Task: estimate the r²SCAN+rVV10 result for La in place of Hf at the head-to-tail 90° domain wall on (011) in polar orthorhombic (Pca21) HfO2 (a twin that exchanges b and c, by the operation (a,c,b), charge -1, defect at (0.5, 0.5, 0) of the non-polar parent's cell, one defect per 74 Å² of wall).
Answer: shortest bond length of La at its most favourable position at the domain wall 2.27 Å, Bader charge on La at the lowest-energy domain-wall site 2.15 e, distance from La to its nearest bonded neighbor in the preferred domain 2.22 Å and Bader partial charge of the lanthanum atom in its preferred domain 2.14 e

Q: What does transition-state theory on rev-vdW-DF2//r²SCAN+rVV10 give for tricarbonyl(2,3-dimethylbutadiene)ruthenium adsorbed on amorphous HfO2 with 6.7 OH per nm² (1.19 nm² cell) (remark: not checked against measurements; one patch of a glass that a learned potential made)?
A: The Arrhenius activation energy for molecular desorption (250 °C) is 0.75 eV, the log10(k_des/s⁻¹) for molecular desorption at 150 °C is 9.4, the log10(k_des/s⁻¹) for molecular desorption at 250 °C is 11.1, the log10(k_des/s⁻¹) for molecular desorption at 350 °C is 12.2 and the log10(k_des/s⁻¹) for molecular desorption at 450 °C is 13.0.

Q: What does r2SCAN give for a Ga atom (neighbours O at 1.84, 1.86 and 1.87 Å; H at 1.57 Å; nearest metal Zn at 3.14 Å; 1.57 Å from the defect) at an O vacancy holding one H (charge -1; as H on metal; the missing O was bonded to 2 In, 1 Ga and 1 Zn; nearest metals Zn at 2.1 Å, Ga at 2.2 Å, In at 2.6 Å, Ga at 3.2 Å and In at 3.2 Å) in reduced-density amorphous InGaZnO4 (ρ = 4.75 g cm⁻³) (remark: such values missed their lab check; a learned potential made the glass; it may ionize in a larger cell; metals trap two of the electrons, and in HSE06 such forms are almost never as stable as charge +1; includes a lasting rearrangement of the glass)?
A: The ⁷¹Ga C_Q is -15.6 MHz and the asymmetry η_Q of the quadrupole coupling tensor is 0.62.

Task: estimate the LDA result for wz-AlN:Zn,Zr with 16.7% Zn and 16.7% Zr as percentages of all cation sites ((0001) film at -1% biaxial strain, one quasi-random Al32Zn8Zr8N48 cell) (remark: the same calculation in r2SCAN+rVV10 missed its lab check).
Answer: ordinary component of the high-frequency dielectric tensor, E ⊥ c 5.68 and high-frequency relative permittivity ε_∞ along c 5.91